Simulation summary

Task: estimate the PBEsol result for Cl diffusion along the Σ5 (210)[001] symmetric tilt grain boundary in fcc Au (remark: the same calculation in r2SCAN missed its lab check).
Answer: solute segregation energy from the preferred site in bulk gold (negative for binding) -0.89 eV